Compound & Symmetry & Method & Remark & Result \\
\hline
RbInGa2 & C2, monoclinic & r2SCAN meta-GGA & - & volume 28.1 Å³/atom \\
LaEuFe2O6 & Pmn2_1, orthorhombic & r²SCAN+U & - & energy of formation -2.67 eV/atom \\
Ba2PbI6 & P-62m & HSE06+D3 & - & calculated least direct gap 3.66 eV; density 6.15 g/cm³; energy above competing phases 1 meV/atom \\
Sm4N2S3 & C2/m & DFT (PBE) & 4f moments left out & net moment 0.00 μB/atom \\
Pb2YRuO6 & C2/m & r2SCAN meta-GGA & - & largest atomic moment 1.49 μB; magnetisation 0.00 T; lead of parallel spins over the best other order -67 meV per magnetic atom \\
KCu2NbS4 & Ama2, orthorhombic & r2SCAN meta-GGA & - & volume 23.6 Å³/atom \\
NaH2SO4(HSO4) & P1 & r²SCAN+rVV10 & - & volume 11.7 Å³/atom \\
W2CoOsB2 & Pmc2_1, orthorhombic & r2SCAN meta-GGA & - & shear modulus 159 GPa; Young's modulus 414 GPa \\